PBEsol gives Cs2KBr3 [P-3m1, #164] a Debye temperature from elastic wave velocities of 126.3 K.
PBEsol gives Ga2Al2As3Bi [Fmm2] a Debye temperature from elastic wave velocities of 293.6 K.
PBEsol gives NiCuAs2 [P-3m1, #164] a Debye temperature from elastic wave velocities of 311.5 K.
PBEsol gives TiHfNiAu [P4mm, #99] a Debye temperature from elastic wave velocities of 310.0 K.
PBEsol predicts that ordered KCaP0.5As0.5 [P4mm, #99] has a Debye temperature from elastic wave velocities of 232.5 K.
PBEsol gives KCu3S2 [P-3m1, #164] a Debye temperature from elastic wave velocities of 209.7 K.
PBEsol gives Heusler Co2FeSn [Fm-3m, #225] a Debye temperature from elastic wave velocities of 342.5 K.
PBEsol predicts that MgScNiCu [F-43m] has a Debye temperature from elastic wave velocities of 377.4 K.